Within GFN1-xTB (tight binding), titania(B) (space group C2/m) is found to have a ΔE (vs. Pbcn phase) of 32.43 meV atom⁻¹.
cotunnite-type magnesium hydride was studied in PBEsol, where its ΔE (vs. Pbcn phase) equals 50.71 meV atom⁻¹.
α-quartz germania was studied in PBE (remark: doubtful), where its ΔE (vs. Pbcn phase) equals -39.35 meV atom⁻¹.